Compound & Space group & System & Functional & Result \\
\hline
magnesium iron chromium oxide MgFeCr4O8 & F-43m & - & r²SCAN+U, with HSE06's ε∞ & highest zone-centre phonon wavenumber with the longitudinal-optical (LO) correction 726 cm⁻¹ \\
Y-Co-Ga compound Y3Co3Ga8 & Immm & - & r²SCAN & bulk modulus 98 GPa \\
CrSnAsO6 & P-31c & - & r²SCAN+U & crystal density 6.17 g/cm3; energy relative to competing phases 21 meV per atom \\
CsKAg2Te2 & P-3m1 & - & DD-r²SCANH with spin-orbit coupling & DD-r²SCANH direct–fundamental gap difference Eg,dir − Eg 0.00 eV \\
strontium calcium silicide SrCaSi & Pnma & - & an independent-particle absorption spectrum (r²SCAN, shifted to HSE06's gap) & computed absorption onset relative to the band gap 0.06 eV \\
Cu2ZnSiSe3S & Cm & - & r²SCAN & largest eigenvalue of κ_lat (r2SCAN, phonon BTE, T = 300 K) 5.44 W/(m K) \\
Pr2NBr2F & Ibam & element: N, hole: whole & r²SCAN, with a whole hole & first-inflection energy of the nitrogen K absorption edge with a full 1s core hole 397.2 eV; energy of the first absorption maximum at the nitrogen K edge in the full-core-hole (FCH) approximation 399.5 eV; absorption cross-section at the first N K-edge peak with a full core hole 2.280 Mb; position of the most intense feature in the nitrogen K-edge spectrum calculated with a full 1s hole 399.5 eV \\
VNi2P3 & Pnma & - & r²SCAN & net magnetization 0.00 μB per atom \\
Mn-Sn compound MnSn2 & I4/mcm & - & GGA-PBEsol & maximum current spin polarization in any direction (electron–phonon scattering only) 0.00 %; abs(mean current spin polarization), e–ph scattering only 0.00 %; ρel-ph (T = 300 K, lowest-resistivity direction) 48.40 μΩ cm \\
As4S5 & P2_1 & - & r²SCAN+rVV10 & ΔHf -0.12 eV atom⁻¹ \\
lanthanum platinum oxide La2PtO4 & Cmce & - & r²SCAN & bulk modulus 142 GPa \\
CdSnAsP & I2_12_12_1 & - & r²SCAN+rVV10 & ΔHf -0.17 eV atom⁻¹ \\
scandium tantalum nitride ScTa3N4 & Pm-3m & - & r²SCAN & G 157 GPa; elastic modulus (E) 405 GPa \\
Ag2HgGeSe4 & I-4 & - & r²SCAN+rVV10 & crystal density 6.39 g/cm3; energy relative to competing phases 16 meV per atom; crystal binding energy relative to isolated atoms 2.97 eV atom⁻¹ \\
BeP2 & C2/c & (110) surface & r²SCAN+rVV10 & γ_surf 1.28 J m⁻² \\
bismuth indium telluride BiIn2Te3 & P-3m1 & - & r²SCAN+rVV10 & G 18 GPa; elastic modulus (E) 47 GPa \\